DFT results

1. HgZnS$_2$ (11$\bar{2}$0) surface (space group R3m), 6.0 Å film: GGA-PBE CBM depth below vacuum 4.36 eV
2. SiGe (100) surface (space group Pmna), 4.0 Å film, hydrogen-capped: GGA-PBE CBM depth below vacuum 3.02 eV
3. bronze-phase titania (100) surface, 11.5 Å film: HSE CBM depth below vacuum 4.07 eV [expt.: TiO2 (rutile, P42/mnm): electron affinity = 3.9 eV (approximate)]
4. CdGeI$_6$ (space group P312), freestanding sheet, 2 layers: PBE+D3(BJ) CBM depth below vacuum 5.87 eV
5. Al2SiO5 (space group Cmcm), (001) surface, 4.5 Å film: GGA-PBE CBM depth below vacuum 2.40 eV
6. CsLiBr2 (space group P4/nmm), (100) surface, 13.1 Å film: HSE06@PBE CBM depth below vacuum 1.51 eV
7. Ge2SSe, sheet: HSEsol CBM depth below vacuum 3.14 eV
8. Ga$_2$Al$_3$Sb$_5$ (100) surface (space group Imm2), 6.5 Å film: SCAN CBM depth below vacuum 4.79 eV